Simulation summary

With r²SCAN with HSE06 band edges, we obtain for ScGe on a 4H-SiC(000-1) substrate (remark: this method failed its lab check) an n-type barrier height of 1.55 eV and a p-type barrier height of 1.59 eV.
Calculations on AlB2-type ThNi2(0001) deposited on cubic BAs(111)B with r²SCAN+rVV10 with HSE06 band edges (remark: this method failed a lab check: a barrier's change between two metals on one substrate) yield an n-type barrier height of 1.51 eV and a p-type barrier height of 0.24 eV.
With r²SCAN+rVV10 with HSE06 band edges, we obtain for Pm-3m TiRu(110) on Fd-3m Ge(100) (remark: this method failed a lab check: a barrier's change between two metals on one substrate) an n-type barrier height of 0.61 eV and a p-type barrier height of 0.06 eV.
With r²SCAN+rVV10 with HSE06 band edges, we obtain for Cmcm TiSi2(010) on Cmcm MgTi2O5(110) (remark: this method failed a lab check: a barrier's change between two metals on one substrate) an n-type barrier height of 0.62 eV and a p-type barrier height of 3.83 eV.